Simulation summary

PBEsol+SOC gives V₂Pd₃Pt₃ in Pmmm a density of electronic states g(E) within roughly 0.2 eV on either side of the Fermi level of 0.911 states/eV per atom, a largest local magnetic moment (spin contribution) of 0.387 μ_B and a maximum absolute local orbital moment of 0.012 μ_B. r²SCAN predicts that B4NAsSb2 in Amm2 has a density of electronic states g(E) within roughly 0.2 eV on either side of the Fermi level of 0.089 states/eV per atom. HSE gives Lu₃In₅ in Cmmm a calculated E_gap of 0.00 eV. HSE gives CuAg₄Zn₄ in I4/mmm a calculated E_gap of 0.00 eV. DD-r²SCANH gives Ca3Ga3Sn2VO14 in P321 a calculated lowest direct band-gap energy E_dir of 3.959 eV and a median optical transition energy of 9.986 eV. GAM predicts that CuCd₂ScTe₄ in I4̄2m (at the lattice parameters of CuCd₂GaTe₄) has a calculated lowest direct band-gap energy E_dir of 1.364 eV. HSE predicts that Pd₇Cu in Fmmm has a calculated E_gap of 0.00 eV. HSE gives Pb₃GeO in Pm3̄m (at the lattice parameters of Pb₃SiO) a density of electronic states g(E) within roughly 0.2 eV on either side of the Fermi level of 0.173 states/eV per atom.